compound & symmetry & system & theory & remark & result \\
\hline
Ge4 La1 Ni2 Y1(110) & Amm2 & 4.4 Å film & r2SCAN+rVV10 & - & mean density of states in a window of roughly ±0.2 eV centred on E$_{F}$ 0.569 states/eV per atom \\
ordered In$_{0.6}$Al$_{0.4}$P(010) & C2/m & 7.5 Å film & r2SCAN+SOC & - & mean density of states in a window of roughly ±0.2 eV centred on E$_{F}$ 0.227 states/eV per atom \\
Ag2 Ca3(100) & P4/mbm & 16.0 Å film & r2SCAN & doubtful & mean density of states in a window of roughly ±0.2 eV centred on E$_{F}$ 0.665 states/eV per atom \\
Ag3 Sc2(110) & I4/mmm & 4.9 Å film & HSE06 & - & mean density of states in a window of roughly ±0.2 eV centred on E$_{F}$ 0.624 states/eV per atom \\
Pd1 Sc2 Si2 & - & (100)-oriented film, about 13 Å thick (on the ordered crystal's own axes), with Zr for the outermost Sc & r2SCAN & - & mean density of states in a window of roughly ±0.2 eV centred on E$_{F}$ 0.481 states/eV per atom \\
TiPt3 & I4/mmm & (100) surface, 5.8 Å film & HISS & - & mean density of states in a window of roughly ±0.2 eV centred on E$_{F}$ 0.567 states/eV per atom \\
Au1 Ga1(110) & Pnma & 9.3 Å film & r2SCAN & doubtful & mean density of states in a window of roughly ±0.2 eV centred on E$_{F}$ 0.273 states/eV per atom \\
Al1 Pd2(100) & I4/mmm & 13.2 Å film & r2SCAN+rVV10 & doubtful & mean density of states in a window of roughly ±0.2 eV centred on E$_{F}$ 0.373 states/eV per atom \\
Fe4 Mn3(100) & I4mm & 4.9 Å film & r2SCAN & - & mean density of states in a window of roughly ±0.2 eV centred on E$_{F}$ 1.031 states/eV per atom; spin polarization near E$_{F}$ -14.38 %; largest atomic spin magnetic moment 3.607 Bohr magnetons \\
Ti4Ta2C5 & C2/m & (110) surface, 8.8 Å film & r2SCAN & - & mean density of states in a window of roughly ±0.2 eV centred on E$_{F}$ 0.495 states/eV per atom \\
ordered InP$_{0.5}$Sb$_{0.5}$(110) & Amm2 & 3.6 Å film & HSE06 & - & mean density of states in a window of roughly ±0.2 eV centred on E$_{F}$ 0.271 states/eV per atom \\
Cd2 Ge2 Sr1(100) & I4/mmm & 4.5 Å film & HISS & - & mean density of states in a window of roughly ±0.2 eV centred on E$_{F}$ 0.284 states/eV per atom \\
B2 ScZn & Pm-3m & (110) surface, 7.0 Å film & PBEsol & - & mean density of states in a window of roughly ±0.2 eV centred on E$_{F}$ 1.066 states/eV per atom \\
Pd4 Ti1(001) & I4/m & 5.8 Å film & LDA & - & mean density of states in a window of roughly ±0.2 eV centred on E$_{F}$ 0.699 states/eV per atom \\
Au6Cu3Ga2 & P-1 & (100) surface, 9.1 Å film & PBEsol & doubtful & mean density of states in a window of roughly ±0.2 eV centred on E$_{F}$ 0.356 states/eV per atom \\
Al4 Ni1 Sc2 Si2 & - & (001)-oriented film, about 9 Å thick (on the ordered crystal's own axes), with Lu for the outermost Sc & LDA & - & mean density of states in a window of roughly ±0.2 eV centred on E$_{F}$ 0.552 states/eV per atom \\
Au2 Ga1 Mg1(10$\bar{1}$0) & P6$_{3}$/mmc & 7.6 Å film & MGGAC & doubtful & mean density of states in a window of roughly ±0.2 eV centred on E$_{F}$ 0.332 states/eV per atom \\
Ba2 Ga6 Pd1 Pt1(11$\bar{2}$0) & R$\bar{3}$m & 6.5 Å film & HSE06 & - & mean density of states in a window of roughly ±0.2 eV centred on E$_{F}$ 0.408 states/eV per atom \\
Mg3Ru & I4/mmm & - & HISS & - & mean density of states in a window of roughly ±0.2 eV centred on E$_{F}$ 0.415 states/eV per atom \\
Au2 C1 N1 V4 & P$\bar{3}$m1 & - & r2SCAN-L & - & mean density of states in a window of roughly ±0.2 eV centred on E$_{F}$ 0.660 states/eV per atom \\
Al3 Nb1 Pd2(101) & P4/mmm & 5.6 Å film & r2SCAN & doubtful & mean density of states in a window of roughly ±0.2 eV centred on E$_{F}$ 0.551 states/eV per atom \\
PdNiSn & - & (010) film, about 9 Å thick (on the ordered crystal's own axes) & vdW-DF-cx & - & mean density of states in a window of roughly ±0.2 eV centred on E$_{F}$ 0.598 states/eV per atom \\
As2 In3 P1(10$\bar{1}$0) & P$\bar{3}$m1 & 6.8 Å film & HISS & doubtful & mean density of states in a window of roughly ±0.2 eV centred on E$_{F}$ 0.247 states/eV per atom \\
Hf1 Si2 Ta2 Zr1 & - & (100)-oriented film, about 8 Å thick, with Mo for the outermost Ta & HSE06 & - & mean density of states in a window of roughly ±0.2 eV centred on E$_{F}$ 0.455 states/eV per atom; spin polarization near E$_{F}$ -1.80 %; largest atomic spin magnetic moment 0.285 Bohr magnetons \\